Calculated properties

## bare RuAl (110) substrate, surface Ru atom (bonded to H, 6 Al and 4 Ru, and to C of the adsorbate; 0.2 Å above the adsorbate-free surface's top heavy atom; one of 2 alike) beside intact adsorbed (benzene)(1,3-cyclohexadiene)ruthenium, coverage 1.00 × 10¹⁴ cm⁻²
r2SCAN on r2SCAN+rVV10 geometries results
remark: partly dissociated, with a bond stretched by over 18%; at best metastable, as a reacted form is lower
ground-state Bader charge of Ru: -1.47 e
net Bader charge of the core-ionized ruthenium atom, core-hole charge included: -1.34 e
initial-state ΔBE(Ru 3d5/2) range across like atoms (max − min): 0.10 eV

## CCHCCHCC on Ru(101̄5)
rev-vdW-DF2 results
remark: this method missed its lab check
formation energy w.r.t. CH₄(g) + H₂(g): 6.01 eV

## Al substituting for Zr paired with an O vacancy at the 180° domain wall on (100) in polar orthorhombic (Pca2₁) ZrO₂, with the tetragonal pattern reversed and the polar layers in register, charge +1, defect at (0, 0, 0) and (0.25, -0.25, -0.25) of the non-polar parent's cell, 3-fold O site, one defect per 51 Å² of wall, wall moving with oxygen crossing the cation plane
r2SCAN on r2SCAN+rVV10 geometries results
remark: not checked against measurements
activation energy for motion of an equal area of pristine domain wall: 0.071 eV

## initially clean Ni(100) after adsorption of 4.2 N atoms per nm², removal of one surface atom as Ni(g), cell area 0.96 nm²
rev-vdW-DF2//r2SCAN+rVV10 results
remark: not checked against measurements; an upper bound; its electronic state is in doubt
minimum removal energy over the sites sampled, any ligands coming from the surface: 5.83 eV

## a-Ga₂O₃, O atom (bonded to 3 Ga; 3.49 Å from the defect) at interstitial H (charge +1; as a hydroxyl; nearest metals Ga at 2.2 Å, Ga at 2.3 Å, Ga at 2.6 Å, Ga at 2.9 Å and Ga at 2.9 Å)
r2SCAN meta-GGA results
remark: not checked against measurements; a learned potential made the glass; includes a lasting rearrangement of the glass; without the cell's charged background, about 0.2 eV higher per unit of positive charge; with the core hole its sign may differ
O 1s BE shift (initial state only) vs. mean O BE of the defect-free film: -0.39 eV
initial-state O 1s core-level binding energy shift relative to the same atom in the defect-free structure: -0.04 eV

## AlSb (space group F-43m), Na on Al's site, in the growth that favours it most, with chemical potentials relative to the elements of -0.88 eV for Na and -0.48 eV for Al
r2SCAN+rVV10 with HSE06 band edges results
remark: the defect may not keep this charge in a larger cell; not checked against measurements
formation energy (charge +1, Fermi level at VBM): 2.65 eV

## Co native oxide surface model: wurtzite CoO(0001), 5.7 OH/nm², all bridging, reaction O-H* + Ru(EtCp)2 → O-Ru(EtCp)* + EtCpH (Ru(EtCp)2 = bis(ethylcyclopentadienyl)ruthenium) at a full inhibitor layer of aniline (bound by aniline + OH* → C6H6N* + H2O; 3.6 per nm²), less one molecule per cell,, supercell area of 1.40 nm²
rev-vdW-DF2//r2SCAN+rVV10 results
remark: not checked against measurements; the reference layer relaxed to a lower form; this method nearly closes the oxide's gap
transition-state level, with the zero of energy at the separated reactants: 2.33 eV
reaction barrier from the adsorbed state: 3.33 eV
shift of the transition-state energy by the inhibitor, inhibited less uninhibited surface, each at its best site: 1.29 eV
reaction energy to the adsorbed products, relative to the separated reactants: 0.86 eV
reaction energy from the separated reactants to the separated products: 1.44 eV

## diffusion of the Si vacancy along the (103)[010] symmetric tilt grain boundary in C11b WSi2
RPBE results
remark: not checked against measurements
E_seg relative to the same defect in bulk WSi₂ (negative = bound): -1.44 eV

## the gas-phase ligand exchange Rh(CH2CHCH2)3 + BCl3 → Rh(CH2CHCH2)2Cl + BCl2CH2CHCH2
transition-state theory with Eckart tunneling on PBE0-D3(BJ)//ωB97X-D3(BJ) results
remark: not checked against measurements; overstated, as the saddle lies below the reactants
log10 of the bimolecular rate constant in cm³/(molecule·s) at 100 °C (high-pressure limit): -14.1
log10 of the bimolecular rate constant in cm³/(molecule·s) at 200 °C (high-pressure limit): -14.5
log10 of the bimolecular rate constant in cm³/(molecule·s) at 300 °C (high-pressure limit): -14.7
log10 of the bimolecular rate constant in cm³/(molecule·s) at 400 °C (high-pressure limit): -14.8

## amorphous Al₂O₃ with 7.2 OH/nm², inhibitor layer of pyrrole (bound by pyrrole + OH* → C4H4N* + H2O), supercell area of 1.11 nm²
rev-vdW-DF2//r2SCAN+rVV10 results
remark: r2SCAN+rVV10 missed its lab check on layers' densities and losses; one patch of a glass that a learned potential made; sensitive to the site; the slab has a lower form; this layer may not form
coverage at saturation, defined by site exhaustion or by further molecules gaining over 0.6 eV less than the first: 2.7 molecules per nm²

## a shorted capacitor of wurtzite Al0.67Sc0.33N (0001) between Al-ended CoAl(001) electrodes, 8 cation planes thick, ordered alloy with zigzag chains of the rarer cation, CsCl-type CoAl strained to fit the film, abrupt single-domain model
LDA on r2SCAN+rVV10 geometries results
remark: not checked against measurements; sensitive to spin
through-thickness electric field in the film (positive along P, negative against it): 4.5 MV/cm

## a free-standing (110) film of 8 cation layers cut from monoclinic (P21/c) ZrO2, at +3% biaxial strain, bare
r2SCAN+rVV10 results
remark: not checked against measurements
cation layer 1–2 spacing (surface layer = 1, avg. of both sides): 1.171 Å
cation layer 2–3 spacing (surface layer = 1, avg. of both sides): 2.300 Å
cation layer 3–4 spacing (surface layer = 1, avg. of both sides): 1.351 Å
cation layer 4–5 spacing (surface layer = 1, avg. of both sides): 2.199 Å